* Y substitution for Hf at the (1̄11) twin boundary in m-HfO₂, most stable site, charge -1, one solute atom per 1.32 nm²: r2SCAN meta-GGA (remark: no finite-size charge correction; the two grains differ in potential) shortest Y-O distance from the solute 2.23 Å, Bader charge of the Y solute 2.25 e, Voronoi volume of the Y solute 11.6 Å³